(100) Ge₃N₄ surface (I-43d), terminated by half a layer of N over Ge, from the bulk band edges by r²SCAN → E_vac − E_CBM 3.78 eV
(110) face-centered cubic Pd surface, terminated by Pd over Pd by r²SCAN → isotropic surface stress f (tensile positive) 1.3 N/m
(111) L21 TiFe₂Si surface, terminated by Fe over Si, from the bulk band edges by r²SCAN → IP 3.98 eV
antifluorite K₂Te, K-site vacancy (V_K) by r²SCAN+rVV10 with HSE06 band edges (remark: further charges may be stable) → no-phonon line energy for electron trapping by the defect in charge state 0 1.82 eV, relaxation energy for electron capture in charge state 0 0.43 eV, average vibrational quantum for electron capture by a centre of charge 0 15 meV, S (Huang–Rhys, lower bound) for e⁻ capture at q = 0 28.6, classical barrier for nonradiative electron capture in the 0 charge state 1.12 eV, emission maximum assuming radiative electron capture by a center of charge 0 1.39 eV
IrSiS (P21/c), Si vacancy, in the growth that favours it most by r²SCAN with HSE06 band edges (remark: further charges may be stable) → formation energy ΔEf with the Fermi level at the center of the bandgap 3.35 eV
(100) SnCdCu₂Se₂S₂ surface (Fmm2), terminated by Cu₂Se₂ over CdSnS₂, from the bulk band edges by HSE → IP 6.17 eV
ordered Hf₀.₅Zr₀.₅O₂ (Pc), Al–W defect pair (Al_Hf–W_Hf), ordered alloy by HSE (remark: some electrons of Al_Hf–W_Hf(-4) may be the host's own; Al_Hf–W_Hf(-4) may not be converged) → net spin magnetic moment ms at defect charge -4 1 Bohr magnetons
NiTa₂S₅ (Cmcm) by r²SCAN+rVV10 → average volume per atom 19.7 Å3/atom
(210) Sr₃NF₃ surface (Pm-3m), terminated by Sr₂NF over SrF₂, from the bulk band edges by r²SCAN → IP 2.32 eV
AgPO₃ (P2₁/c), O interstitial (Oᵢ) by r²SCAN with HSE06 band edges (remark: further charges may be stable) → charge-state transition level (−/2−) referenced to the VBM 2.38 eV, charge-state transition level (−/2−) under the CBM 1.44 eV
SnSrSi₃O₉ (P-6c2), Al at the Si position (Al_Si) by r²SCAN with HSE06 band edges (remark: further charges may be stable) → unpaired-spin count for q = 0 1, unpaired-spin count for q = -1 0.00
(001) stannite-type SnMnCu₂Se₄ surface, terminated by half a layer of Cu over 2 Se, pattern: 2 of 2 that end so, from the bulk band edges by r²SCAN → E_vac − E_CBM 4.77 eV